DFT results

* ZrTiO<sub>4</sub> (zirconium titanate) [#5]: MS-PBEl average volume per atom 13.1 Å^3/atom
* ScMoFe<sub>4</sub> [#216]: PET-OMat-S (machine-learned potential) average volume per atom 13.1 Å^3/atom
* Hg<sub>2</sub>AlBiO<sub>6</sub> [#146]: PBEsol+SOC calculated E<sub>gap</sub> 0.00 eV
* RbLiCdTe<sub>2</sub> [#119]: r2SCAN crystal density 4.663 g/cc, average nearest-neighbor distance 3.071 Å, a 4.605 Å, c 15.45 Å, average nearest-neighbor distance at the 4-coordinate Cd site 2.862 Å
* NbNiAs [P-62m]: PBEsol+DMFT calculated E<sub>gap</sub> 0.00 eV
* K<sub>2</sub>TiNbO<sub>6</sub> [#225]: r2SCAN ΔE<sub>f</sub> -2.61 eV/atom
* Ag<sub>2</sub>CaSrCl<sub>6</sub> [#146]: vdW-DF3-opt2 m<sub>e</sub>* 0.41 m_0
* SrAuSi [I-4m2]: r2SCAN average volume per atom 24.4 Å^3/atom